Calculated properties

Compound & System & Functional & Remark & Result \\
\hline
amorphous indium gallium zinc oxide with an atomic ratio of In:Ga:Zn = 4:1:1 & O atom (bonded to 1 In, 1 Ga and 1 Zn; 3.13 Å from the defect) at interstitial H (charge +1; as a hydroxyl; nearest metals Ga at 2.4 Å, In at 2.7 Å, In at 2.7 Å, Ga at 2.9 Å and Ga at 3.1 Å) & r²SCAN & not checked against measurements; a learned potential made the glass; without the cell's charged background, about 0.2 eV higher per unit of positive charge; with the core hole its sign may differ & initial-state O 1s binding-energy shift (relative to its element's mean in the defect-free film) 0.34 eV; initial-state O 1s binding-energy shift (relative to the same atom without the defect) 0.05 eV \\
gas-phase reaction SnCl3(OiPr) → SnCl2(OiPr) + Cl & - & a collision-limit estimate on ωB97M(2)//PBE0-D3(BJ) & not checked against measurements & log10 of an upper bound on the high-pressure rate constant in s⁻¹ (200 °C) -22.0; log10 of an upper bound on the high-pressure rate constant in s⁻¹ (300 °C) -15.2; log10 of an upper bound on the high-pressure rate constant in s⁻¹ (400 °C) -10.3 \\